Computed values

Formula & Space group & Functional & Result \\
\hline
YbCuO$_{2}$ & R$\bar{3}$m, rhombohedral & r2SCAN+U & mass per unit volume 7.59 g/cm3 \\
Mg$_{3}$BeSi$_{2}$O$_{8}$ & R3, rhombohedral & DFT-r2SCAN & mass per unit volume 2.80 g/cm3; formation energy ΔE$_{cp}$ relative to the most competing phases 38 meV per atom; energy of cohesion 5.94 eV/atom \\
La$_{2}$Al$_{3}$O$_{6}$N & P$\bar{4}$2$_{1}$m, tetragonal & DFT-r2SCAN & mass per unit volume 4.75 g/cm3; energy of cohesion 6.58 eV/atom \\
Ti4Mo3 & R-3 & DFT-r2SCAN & mass per unit volume 7.08 g/cm3; formation energy ΔE$_{cp}$ relative to the most competing phases 25 meV per atom; energy of cohesion 5.17 eV/atom; DOS(E$_{F}$) 1.16 per eV per atom \\